Within SevenNet-l3i5 (machine-learned potential), NdNi3C in Pm-3m (at 4.5 GPa) is found to have an average volume per atom of 12.5 Å^3/atom.

Within PET-OMAD-S (machine-learned potential), TiMoN in I-4m2 is found to have an average volume per atom of 11.7 Å^3/atom.

Within PBE+D3(BJ), NbSnS4 in P2/m, no. 10 is found to have a formation energy of -0.78 eV/atom.

Within PW91, TaNb2VO10 in P-4, no. 81 (remark: doubtful) is found to have an electron effective mass of 1.06 m₀.

Ru2FeSi in Fm-3m was studied in PBE, where its ρ_calc equals 9.236 g/cm³, its average nearest-neighbor distance equals 2.556 Å, its cell parameter a equals 5.903 Å and its ⟨dNN⟩ (Fe site, 8-fold coordination) equals 2.556 Å.

Within PBEsol, a sheet of Nb2WMoS6Se2 (+0.75% biaxial strain in its plane) is found to have a density of states within about 0.2 eV of the Fermi energy of 0.532 states/eV per atom, a total energy per atom referenced to zero strain of 1.491 meV per atom and a mean in-plane 2D stress (positive = tensile) of 1.109 N/m.

Within PBE, ferroelectric LiNbO3 in R3c (-0.5% biaxial strain in the (10-10) plane) is found to have a computed Eg (direct) of 3.510 eV. As measured, unstrained LiNbO3 (R3c) has a smallest direct gap of 4.0 eV (single crystal, 298 K, direct transition).

Within rVV10, As3Ga3N4Sb2 in P3m1, no. 156 is found to have an average volume per atom of 18.2 Å^3/atom.

Within LDA, AuScZn2 in Fm-3m is found to have an average volume per atom of 15.2 Å^3/atom.

ordered Bi2Se0.5S0.5 in Pc, no. 7 was studied in r²SCAN (remark: doubtful: it includes the strain energy of another functional's geometry), where its formation energy equals -0.02 eV/atom.

Within GFN1-xTB (tight binding), ordered Ge0.5Si1.5C3 in Cm, no. 8 (remark: doubtful: it relaxed to a cell whose proportions differ from the given one's by over 8%) is found to have a lowest ω_opt(Γ) (< 0 if imaginary) of 119.7 1/cm.

Within PET-MAD-S 1.6 (machine-learned potential), ThCr2Si2-type SrPd2Sb2 in I4/mmm, no. 139 is found to have an average volume per atom of 23.7 Å^3/atom.

A sheet of ZrPI (+2% biaxial strain in its plane) was studied in HSE06@PBE (remark: doubtful), where its electron affinity equals 4.27 eV.

Within PBE, Hf3C2 in P63/mmc, no. 194 (remark: doubtful) is found to have a density of states within about 0.2 eV of the Fermi energy of 0.231 states/eV per atom.

ScTiCu2 in P4/mmm, no. 123 (-1.2% biaxial strain in the (001) plane) was studied in PBEsol, where its computed VBM–CBM gap equals 0.00 eV.

Ba2SrZr3O9 in Amm2, no. 38 was studied in rigid-ion Morse (force field) (remark: doubtful), where its G_Hill equals 102.5 GPa, its modulus of elasticity (Hill average) equals 258.7 GPa, its ν (Hill average) equals 0.261, its longitudinal acoustic velocity (polycrystalline average) equals 7.337 km s⁻¹, its speed of sound (shear waves, polycrystal) equals 4.170 km s⁻¹ and its elastic-constant Debye temperature TD equals 564.2 K.

Within revTPSS, SiTa in I-4m2, no. 119 is found to have a density of states within about 0.2 eV of the Fermi energy of 0.499 states/eV per atom.

Within PW91, PbSnSbCl in R3m (+2% biaxial strain in the (0001) plane) (remark: doubtful: the k-points may have missed a band edge, or a crossing of bands) is found to have a computed Eg (direct) of 0.197 eV.

Within r²SCAN, BaSrHf2O6 in Fm-3m (-1.2% biaxial strain in the (001) plane) is found to have a ρ_calc of 8.104 g/cm³, an average nearest-neighbor distance of 2.220 Å, a minimum distance from Ba to its nearest neighbors of 2.889 Å, a longest Ba bond length in the first coordination shell of 2.916 Å and a lattice strain Δd/d0 of the (001) planes of 0.594 %.

Within PBEsol, YScAl2N4 in Pmm2, no. 25 (-1.5% uniaxial strain along [100]) is found to have a longest N bond length in the first coordination shell of 2.326 Å and a strain averaged over the two transverse directions of 0.298 %.

ordered W0.5Mo0.5O3 in Pmm2, no. 25 was studied in SevenNet-l3i5 (machine-learned potential), where its lowest ω_opt(Γ) (< 0 if imaginary) equals -179.3 1/cm.

Within r²SCAN, Li2SrTa2Te7 in I4/mmm is found to have a density of states within about 0.4 eV of the Fermi energy of 0.395 states/eV per atom.

MgZn5O6 in R3, no. 146 was studied in rigid-ion Morse (force field) (remark: without LO-TO splitting), where its top zone-centre optical mode equals 653 1/cm.

Sc3AlN4 in C2/m (-0.8% biaxial strain in the (001) plane) was studied in PBEsol, where its cell parameter a equals 10.15 Å, its lattice constant b equals 3.068 Å, its c equals 5.397 Å, its ρ_calc equals 4.362 g/cm³, its average nearest-neighbor distance equals 2.145 Å and its minimum distance from Sc to its nearest neighbors equals 2.171 Å.